AuIn8Bi2, (100) film, about 8 Å thick (on the ordered crystal's own axes), with Sn for the outermost In
functional: PBEsol+D3(BJ)
work function: 4.15 eV

BiPd<sub>3</sub> (space group Pmma, orthorhombic), (100) face, 16.4-Å-thick slab
functional: DFT (r2SCAN)
work function: 4.54 eV

FeCrSi (space group F-43m, cubic), (110) face, 13.1-Å-thick slab
functional: TM
work function: 4.70 eV

Hf2Ni4ZnAl (space group P-3m1), (10-10) surface, 3.5 Å film
functional: DFT (PBEsol)
work function: 3.86 eV

ZnZr<sub>3</sub>O (space group Cmcm, orthorhombic), (110) face, 12.9-Å-thick slab
functional: DFT (LDA)
work function: 2.85 eV

Ga<sub>2</sub>In<sub>6</sub>TeSe<sub>7</sub>, neutral missing indium atom (site 3 of 6) in a sheet, 32-atom supercell
functional: AM05
work function: 5.27 eV

Ti2Ru3Sb2 (space group R3m), (11-20) surface, 8.7 Å film
functional: DFT (r2SCAN)
work function: 4.05 eV

CaVO3, (100) film, about 8 Å thick, with S for the outermost O
functional: HSE12s
remark: doubtful: this k-mesh is coarse for a metal
work function: 6.09 eV

WP2 (space group Cmc21), (100) surface, 7.9 Å film
functional: r2SCAN+SOC
work function: 4.76 eV

CoVSrP<sub>2</sub> (space group I-4m2, tetragonal), (100) face, 5.7-Å-thick slab
functional: DFT (r2SCAN)
remark: doubtful
work function: 3.53 eV

NiPt<sub>3</sub>RhW (space group Cmcm, orthorhombic), (010) face, 14.0-Å-thick slab
functional: hybrid DFT (HSE06)
work function: 4.82 eV

Bi2SbTe (space group R-3m), (11-20) surface, 11.5 Å film
functional: SOGGA
remark: doubtful
work function: 4.22 eV

Nb3Pd (space group Cmmm), (010) surface, 6.6 Å film
functional: hybrid DFT (HSE06)
work function: 4.46 eV

In<sub>2</sub>AgNi<sub>2</sub> (space group P-3m1, trigonal), (0001) face, 10.4-Å-thick slab
functional: hybrid DFT (HSE06)
work function: 4.15 eV

TaPd3 (space group Pmmn), (001) surface, 4.8 Å film
functional: MS-PBEl
work function: 4.82 eV

Cu<sub>4</sub>AuSc<sub>5</sub> (space group P4/mmm, tetragonal), (101) face, 12.7-Å-thick slab
functional: SCAN+rVV10
work function: 3.70 eV

Sc<sub>2</sub>Y<sub>2</sub>CSb<sub>2</sub> (space group I4/mmm, tetragonal), (100) face, 11.1-Å-thick slab
functional: r2SCAN+rVV10+SOC
work function: 3.37 eV

PdAuIn2 (space group Fm-3m), (110) surface, 11.7 Å film
functional: rev-vdW-DF2
work function: 4.59 eV

Ga<sub>2</sub>Mn<sub>2</sub>Si (space group P-3m1, trigonal), (10-10) face, 10.4-Å-thick slab
functional: hybrid DFT (HSE06)
work function: 4.29 eV

PdY<sub>2</sub>Ge (space group Amm2, orthorhombic), (010) face, 11.6-Å-thick slab
functional: DFT (PBEsol)
work function: 3.40 eV

Ti5AlSb2 (space group I4/mcm), (101) surface, 6.9 Å film
functional: BEEF-vdW
work function: 3.97 eV

AgPd<sub>5</sub>Ca<sub>6</sub> (space group Cmmm, orthorhombic), (010) face, 22.3-Å-thick slab
functional: DFT (PBEsol)
work function: 2.92 eV

Sc<sub>3</sub>Se, film, in (001) orientation,, slab thickness of about 8 Å
functional: PBEsol+SOC
work function: 3.24 eV

In<sub>3</sub>AuTi<sub>4</sub> (space group P4/mmm, tetragonal), (110) face, 4.2-Å-thick slab
functional: DFT (r2SCAN)
work function: 4.22 eV

GeC (germanium carbide) (space group P-6m2, hexagonal), (11-20) face, 6.4-Å-thick slab
functional: SG4
work function: 4.56 eV

Sr2Pt4Si3 (space group I-4m2), (100) surface, 4.1 Å film
functional: HSEsol
work function: 3.70 eV

MgHfZrZn (space group P4mm), (110) surface, 8.7 Å film
functional: HISS+SOC
work function: 3.76 eV

YGe<sub>3</sub> (space group Cmcm, orthorhombic), (110) face, 11.8-Å-thick slab
functional: HISS
work function: 3.14 eV

CuSrO<sub>4</sub> (space group P-1, triclinic), (001) face, 6.1-Å-thick slab
functional: DFT (PBEsol)
work function: 4.92 eV

SnAuPd<sub>4</sub> (space group C2/m, monoclinic), (110) face, 14.2-Å-thick slab
functional: r2SCAN+D3(BJ)-ATM
work function: 4.68 eV

Zr<sub>2</sub>ScMg, film, in (110) orientation,, about 9 Å thick, with zinc in place of the outermost magnesium
functional: hybrid DFT (HSE06)
work function: 3.25 eV

BiSnIn (space group I4mm, tetragonal), (100) face, 5.4-Å-thick slab
functional: r2SCAN+SOC
remark: doubtful
work function: 3.92 eV